First-principles data

Formula  Symmetry  Method  Lowest optical-branch frequency at the BZ center (negative for an imaginary mode) [cm-1]
TiCu2Co2  I4/mmm  PBEsol  157.3